Simulation summary

tetragonal SrCuSF (P4/nmm) by BSE on r²SCAN => linear dichroism of the F K edge 1.19 Mb, depth of the F K edge's first peak under the conduction band by the Bethe-Salpeter equation -0.3 eV
Li2ZrF6 (P-31m) by BSE on r²SCAN => linear dichroism of the F K edge 0.08 Mb, depth of the F K edge's first peak under the conduction band by the Bethe-Salpeter equation 4.1 eV
rhombohedral ZnNiF6 (R-3) by BSE on r²SCAN => linear dichroism of the F K edge 0.11 Mb, depth of the F K edge's first peak under the conduction band by the Bethe-Salpeter equation 2.9 eV
monoclinic MgGa2H2F6 (C2/m) by BSE on r²SCAN => linear dichroism of the F K edge 2.03 Mb, depth of the F K edge's first peak under the conduction band by the Bethe-Salpeter equation 1.8 eV
orthorhombic SrMgF4 (Cmc2_1) by BSE on r²SCAN => linear dichroism of the F K edge 2.14 Mb, depth of the F K edge's first peak under the conduction band by the Bethe-Salpeter equation 1.0 eV
orthorhombic BaZnF4 (Cmc2_1) by BSE on r²SCAN => linear dichroism of the F K edge 3.27 Mb, depth of the F K edge's first peak under the conduction band by the Bethe-Salpeter equation 0.9 eV
monoclinic CaIn2F8 (C2/m) by BSE on r²SCAN => linear dichroism of the F K edge 2.25 Mb, depth of the F K edge's first peak under the conduction band by the Bethe-Salpeter equation 1.3 eV
tetragonal Ba2TeF2 (I4/mmm) by BSE on r²SCAN => linear dichroism of the F K edge 0.91 Mb, depth of the F K edge's first peak under the conduction band by the Bethe-Salpeter equation 0.4 eV